DFT results

Formula  Space group  Theory  Incompressibility [GPa]
Sr2Zn3  Immm  MACE-MPA-0 (machine-learned potential)  28